Computed values

Task: estimate the PET-OMat-S (machine-learned potential) result for monoclinic CoNiF$_2$Br$_2$ (#6) (remark: doubtful: it includes the strain energy of another functional's geometry).
Answer: mixing enthalpy with respect to P21/m CoFBr and P21/m NiFBr -0.433 meV/atom

Task: estimate the DFT-HSE06 result for Co3NiF4Br4 (Cm) (remark: doubtful: it includes the strain energy of another functional's geometry).
Answer: mixing enthalpy with respect to P21/m CoFBr and P21/m NiFBr 0.301 meV/atom